DFT results

formula	system	functional	remark	result
atomic H on the stepped Ir(211) surface	1.4 H atoms/nm², most stable site	rev-vdW-DF2	-	vertical position of H above the clean surface's outermost atoms 1.11 Å; shortest H–Ir distance 1.81 Å; H Bader charge -0.14 e
vacuum-separated Hf$_{0.5}$Zr$_{0.5}$O$_{2}$ (001) slab containing 6 cation planes and constructed from the non-centrosymmetric orthorhombic structure (space group Pca2_1)	polar axis c, Hf and Zr in alternate planes, with 1 × (O replaced by N on the positive face and H⁺ added on the negative face) per 26 Å² cell	r2SCAN+rVV10	not checked against measurements; sensitive to the arrangement of H; the k-mesh can miss a band edge	ionization potential E$_{vac}$ − E$_{VBM}$ at the positively polarized surface 7.41 eV; ionization potential of the negatively polarized surface 5.88 eV; electron affinity of the positive polar surface 3.84 eV; electron affinity (negative polarization face) 2.31 eV; calculated bandgap (counting any surface states) 3.57 eV
polar Pca2₁ phase of ZrO$_{2}$ with 6.25 cat.% Ge	ε$_{xx}$ = ε$_{yy}$ = -3% referred to the polar phase's (001) plane, this phase's own lowest-energy orientation, one SQS realization, Zr$_{30}$Ge$_{2}$O$_{64}$	r2SCAN+rVV10	-	mean Bader charge on Ge atoms 2.52 e; mean Bader charge on Zr atoms 2.69 e; mean Bader charge on O atoms -1.34 e
β-phase Si$_{3}$N$_{4}$ (0001) surface functionalized with NH$_{2}$ at 6.0 groups/nm² and NH at 6.0 groups/nm²	etch step (*N)2(*NH)Zr(NH2) + HF(g) → (*N)2(*NH)ZrF + NH3(g) (HF replacing NH2; Zr in place of the reacting Si atom; the site also has a dative bond to *NH), simulation cell of 1.50 nm²	transition-state theory on RPBE//r2SCAN+rVV10	r2SCAN+rVV10 missed its lab check on barriers; a barrierless path may exist; a higher saddle may lie on the way; the products lie above the transition state; the saddle covers only a later part of the step; the saddle may be that of another motion	log₁₀[k(25 °C)/s⁻¹] for crossing the barrier from the path's starting point 9.9; log₁₀[k(250 °C)/s⁻¹] for crossing the barrier from the path's starting point 11.2; log₁₀[k(600 °C)/s⁻¹] for crossing the barrier from the path's starting point 11.8
gaseous MoH2(SiH3)Cp	-	r2SCAN-D4//ωB97X-D3(BJ)	-	ΔE(triplet → singlet) 21.0 kJ mol⁻¹
amorphous InGaZnO$_{4}$ generated with a cooling rate of 270 K/ps	O atom (bonded to 3 In and 1 Zn; 2.47 Å from the defect) at an O vacancy (charge +2; the missing O was bonded to 3 In and 1 Ga; nearest metals In at 2.2 Å, In at 2.3 Å, Ga at 2.3 Å, In at 2.7 Å and In at 3.4 Å)	LAK on r2SCAN geometries	such values missed their lab check; a learned potential made the glass; the structure isn't a minimum in HSE06	C_Q(¹⁷O) 2.62 MHz
H interstitial near the amorphous ZrO$_{2}$/amorphous Al$_{2}$O$_{3}$ interface	distance to interface 1 = 3.3 Å, in a-ZrO$_{2}$, CN(O) = 1 at q = +1, CN(Zr) = 2 at q = -1	HSE	one site in one model	total spin magnetization in charge state -1 0.00 μ_B; nearest-neighbor distance of the H atom, to Zr, charge state -1 2.147 Å; IAO charge of the H atom, charge state -1 -0.32 e
hydroxylated rutile SnO2(110), with 4.7 terminal OH and 4.7 bridging OH per nm²	surface O atom (bonded to H and Sn, and to Hf of the adsorbate; 0.1 Å above the adsorbate-free surface's top heavy atom) beside the adsorbed product of the step O-H* + HfCl4 → O-HfCl3* + HCl, θ = 0.78 nm⁻²	r2SCAN ΔSCF on r2SCAN+rVV10 geometries	its lab check passed, but had no case like this; the product may have lower forms	binding energy E$_{b}$ of the oxygen 1s level with respect to the vacuum level of the surface without adsorbates (calibrated to one measured line) 537.41 eV; O 1s chemical shift referenced to the substrate's own O 1s line 1.41 eV; O 1s core-level shift excluding final-state screening, relative to the same line of the substrate 0.42 eV; final-state contribution to the O 1s core-level shift relative to the substrate peak 0.99 eV
reaction Al(N(CH3)2)(dmap)* → Al(dmap)* + N(CH3)2* on Al/Ni-terminated NiAl(110)	dmap: 1-dimethylamino-2-propoxide	rev-vdW-DF2	-	d(Al–N) at the transition state for the bond being cleaved 3.16 Å; imaginary frequency of the transition state (magnitude, rigid slab) 84 cm^-1; net charge on the adsorbate at the saddle point (Bader partitioning) -0.04 e; zero-point energy correction to the forward activation energy -0.06 eV
clean Mo(110)	S atom (in C4H4S; bonded to C, and to 2 Mo of the surface) of reacted thiophene (rearranged), θ = 0.89 nm⁻²	PBEsol ΔSCF on r2SCAN+rVV10 geometries	not checked against measurements; other products may be lower	core-level S 2p3/2 binding-energy shift (relative to S bonded to 2 C in gaseous thiophene, after adding the adsorbate-free surface's work function) -2.68 eV
a bilayer of α-In2Se3 (fourfold side up) on α-In2Se3 (fourfold side down) sliding from AbBcA BaCcB to AbBcA CbAaC stacking	at +2% biaxial strain, sites lettered from the bottom, anions in capitals	r2SCAN+rVV10	not checked against measurements	2D elastic stiffness constant C$_{11}$ of the monolayer 66.6 N/m; 2D elastic stiffness constant C$_{12}$ of the monolayer 24.5 N/m
N$_{2}$H$_{4}$ adsorbed on TiN(111) with a full monolayer of NH at the next N lattice sites	associative (non-dissociative) adsorption at 1.08 nm⁻²	r2SCAN+rVV10	an idealized termination	total Bader charge summed over the adsorbate atoms, net of nuclear charge 0.00 e; Δφ upon adsorption -0.28 eV
untwisted (0°) bilayer of SnSe$_{2}$ atop HfSe$_{2}$ with the bottom-to-top stacking sequence AbC BcA	stacking sequence read from the bottom up, capital letters denote anions, lattice-matched by strain	LDA	not checked against measurements	vacuum-aligned VBM (upper-side vacuum) -5.806 eV; CB edge position vs. top vacuum level -5.517 eV
a regular Ga-O bond near the interface of amorphous Al2O3 on amorphous InGaZn4O7	0.3 Å into the amorphous InGaZn4O7 from interface 1, total charge 0, reaction: Ga-O + H2 → Ga-H + H-O	RPBE	one path at one site in one model; an end point may not be fully relaxed; the products have a lower arrangement; not checked against measurements	E$_{FS}$ − E(site⁰) − E(H$_{2}$, gas) 2.08 eV
pristine (0001) face of the α polymorph of Al$_{2}$O$_{3}$	ordered monolayer of the amine C18H39N (R-NH2 → RNH2*, R = octadecyl), 2-molecule cell, 3.41 molecules/nm²	optB88-vdW on rev-vdW-DF2 geometries	this kind of calculation missed its lab check; such changes were mostly too negative	work function shift relative to the uncoated surface, from the vacuum potential step in the absence of band bending -2.09 eV
a Si vacancy near the interface of pseudomorphic Si0.5Ge0.5 on Si(001)	2.1 Å into the Si0.5Ge0.5 from interface 1, at a site bonded to 2 Ge + 2 Si	r²SCAN	one site in one model; a nearby site is lower; a lower state of another sort isn't counted; the same calculation in HSE06 missed its lab check	effective U for charge state -1 0.09 eV